formula, case, theory, remark, C_Q (e²qQ/h) of ¹⁷O [MHz]
low-density non-crystalline InGaZnO4 (mass density 5.53 g/cm³), "O atom (bonded to 2 In and 1 Zn; 3.47 Å from the defect) at interstitial H (charge +1; as a hydroxyl; nearest metals Ga at 2.4 Å, Ga at 2.5 Å, In at 2.7 Å, Ga at 2.8 Å and In at 3.5 Å)", LAK on r2SCAN geometries, such values missed their lab check; a learned potential made the glass, 4.57